Calculated properties

Sr6YAl(BO3)6 (space group R-3), Mg-on-Y substitution (Mg_Y)
functional: r2SCAN with HSE06 band edges
remark: further charges may be stable
number of unpaired electrons (q = 0): 1
number of unpaired electrons (q = -1): 0.00

MnFe4SiB2 (space group I4/mcm), (110) surface, ending in B over Fe4B2
functional: r2SCAN
work function φ: 5.01 eV

olivine-type Ca2SiS4, Li-on-Ca substitution (Li_Ca), Wyck. 4a, frac. coords. 0 0 0
functional: r2SCAN with HSE06 band edges
acceptor level (0/-1) above Ev: 1.10 eV
acceptor level (0/-1) below Ec: 3.15 eV

FeGa2S4 (space group P-3m1), (0001) surface, ending in S over Ga
functional: r2SCAN+rVV10
outward displacement of the outermost S atoms relative to the slab centre: 0.00 Å

Ti6N5(131) slab (space group C2/m), Ti6N5 termination above Ti6N5
functional: r2SCAN
work function φ: 2.88 eV

Ag2CdGeTe2Se2 (space group C2), F-on-Te substitution (F_Te)
functional: HSE06
donor level (+1/0) above Ev: 0.79 eV
donor level (+1/0) below Ec: 0.01 eV

K3CeP2S8(010) slab (space group P21/c), K termination above K and S, from the bulk band edges
functional: r2SCAN+rVV10
ionization potential: 3.62 eV

RhSbP (space group P21/c), N-on-P substitution (N_P), in the growth limit that most favours this defect
functional: r2SCAN with HSE06 band edges
formation energy for EF in the middle of the band gap: 3.24 eV

D022 VPd3(101) slab (space group I4/mmm), a half layer of Pd termination above Pd and V
functional: r2SCAN
work function φ: 4.55 eV

Bi10Mo3O24 (space group C2), neutral missing Bi atom (v_Bi), Wyckoff position 4c at (0.24, 0.48, 0.81), Bi-rich limit
functional: r2SCAN
energy of formation: 4.62 eV

chalcopyrite AgInSe2, F-on-Se substitution (F_Se), in the growth limit that most favours this defect
functional: r2SCAN+rVV10 with HSE06 band edges
remark: further charges may be stable
E_f(q = +1, EF = E_VBM): 0.60 eV
E_f(q = 0, EF = E_VBM): 1.52 eV
E_f(q = -1, EF = E_VBM): 2.65 eV

InSiTe3 (space group P-31m), missing Te atom (v_Te)
functional: r2SCAN+rVV10 with HSE06 band edges
zero-phonon line (ZPL) for electron capture at q = +1: 0.69 eV
lattice relaxation energy for electron capture by the +1 charge state: 0.46 eV
mean phonon energy Eph for capture of an electron by the +1 charge state: 21 meV
lower limit on the Huang–Rhys factor for electron capture by a center of charge +1: 22.0
classical ΔEb for nonradiative electron capture at charge +1: 0.03 eV

sinoite (Si2ON2), missing Si atom (v_Si), in the growth limit that most favours this defect
functional: r2SCAN with HSE06 band edges
remark: further charges may be stable
formation energy for EF in the middle of the band gap: 9.02 eV

BaRuO4(010) slab (space group P21/c), a half layer of O termination above O, BaRuO, O, O, BaRuO, O, 2 O and O
functional: r2SCAN
surface energy per unit area: 0.33 J m⁻²

La2CuGaSe5 (space group Cmc21), Zr-on-La substitution (Zr_La), 4a site (0, 0.12, 0), most favorable growth conditions for the defect
functional: r2SCAN+rVV10 with HSE06 band edges
remark: further charges may be stable
E_f(q = +1, EF = E_VBM): 0.61 eV
E_f(q = 0, EF = E_VBM): 1.89 eV
E_f(q = -1, EF = E_VBM): 3.99 eV

FeSb2Se4 (space group C2/m)
functional: r2SCAN+rVV10
theoretical monolayer band gap: 0.64 eV
theoretical smallest direct gap of the isolated layer: 0.95 eV
theoretical single-layer band gap including spin-orbit interaction: 0.62 eV